When the H-decorated V_O near the interface between the (100) face of orthorhombic Hf0.5Zr0.5O2 and amorphous SiO2 (located 3.0 Å inside the orthorhombic Hf0.5Zr0.5O2 layer from interface 1) is calculated with DFT (r2SCAN) (remark: one site in one model; not checked against measurements), the binding energy of H relative to a free H atom (positive if bound), charge state +1 before and after binding is 3.68 eV and the binding energy of H relative to a free H atom (positive if bound), charge state 0 before and after binding is 2.95 eV.

When a V_O–H pair near the monoclinic HfO2(001)/amorphous SiO2 heterointerface (0.8 Å from interface 2 in m-HfO2) is calculated with HISS (remark: one site in one model; the defect moves or rebonds away from this site; the passivant doesn't stay bonded at the defect; includes a wider rearrangement of the stack; its depth differs with its charge; not checked against measurements), the binding energy (positive if bound) relative to a free H atom (Fermi level at the VBM of monoclinic HfO2) is 5.90 eV and the binding energy (positive if bound) relative to a free H atom (Fermi level at mid-gap of monoclinic HfO2) is 2.64 eV.

When C on O's site with added H near the interface of amorphous Al2O3 on amorphous InGaZnO4 (0.1 Å into the amorphous InGaZnO4 from interface 2) is calculated with hybrid DFT (HSE06) (remark: one site in one model; includes a wider rearrangement of the stack; an unsure charge correction; its depth differs with its charge; the passivant doesn't stay bonded at the defect; not checked against measurements), the detachment energy of hydrogen as a free atom when the Fermi level lies at the valence band edge of amorphous InGaZnO4 is 5.19 eV and the energy gain on capture of a free H atom (positive if bound), Fermi level at the centre of the a-InGaZnO4 gap is 3.88 eV.

When P on Si's site with added H near the interface of SiO2 on the polar faces of 4H-SiC (3.2 Å into the 4H-SiC from interface 1, the Si face, (0001), of 4H-SiC against SiO2) is calculated with HISS (remark: one site in one model; the passivant doesn't stay bonded at the defect; not checked against measurements), the energy released on capture of an isolated hydrogen atom from vacuum (E_F − E_V = 0 in 4H-SiC) is 1.64 eV.

When an N dangling bond + H, backed by two Si, near the interface of Si3N4 on polar Al0.25Ga0.75N faces (interface 2, Al0.25Ga0.75N (000-1) (N face)/amorphous Si3N4, d = 4.6 Å into the Si3N4) is calculated with hybrid DFT (HSE06) (remark: one site in one model; the defect moves or rebonds away from this site; a lower structure may be missing; not checked against measurements), the E_b vs. free H atom (E_F = E_V of Al0.25Ga0.75N, positive when bound) is 3.64 eV.

When (V_O + H) near the interface of GaN(0001) with overlying Al2O3 (interface 1, GaN (0001) (Ga face)/amorphous Al2O3, d = 1.1 Å into the Al2O3) is calculated with HISS (remark: one site in one model; includes a wider rearrangement of the stack; its depth differs with its charge; not checked against measurements), the H binding energy E_b (free-atom reference, positive if bound, E_F at the GaN CBM) is 2.97 eV.

We ran DFT (r2SCAN) on V_O–H complex near the a-Al2O3/a-SiO2 interface (0.5 Å from interface 1 on the amorphous SiO2 side) (remark: one site in one model; an unsure charge correction; not checked against measurements) and found that its binding energy of H relative to a free H atom (positive if bound), charge state +1 before and after binding is 4.59 eV and its energy gain on capture of a free H atom (positive if bound), Fermi level at the centre of the a-Al2O3 gap is 3.10 eV.

We ran hybrid DFT (HSE06) on P_Si + H near the Si4O5N2/Si(001) interface (Si side of interface 1, d = 7.7 Å) (remark: one site in one model; its depth differs with its charge; not checked against measurements) and found that its binding energy of H relative to a free H atom (positive if bound), charge state +1 before and after binding is 0.69 eV and its hydrogen binding energy referenced to the free atom for a Fermi level at the silicon valence band edge (positive when bound) is 1.14 eV.

We ran DFT (r2SCAN) on C_O + H near the interface of amorphous HfO2 on amorphous InGaZnO4 (0.9 Å from interface 1 on the amorphous InGaZnO4 side) (remark: one site in one model; includes a wider rearrangement of the stack; an unsure charge correction; not checked against measurements) and found that its binding energy of H relative to a free H atom (positive if bound), charge state +4 before and after binding is 2.18 eV, its binding energy of H relative to a free H atom (positive if bound), charge state +3 before and after binding is 4.07 eV and its detachment energy of hydrogen as a free atom when the Fermi level lies at the conduction band edge of amorphous InGaZnO4 is 3.15 eV.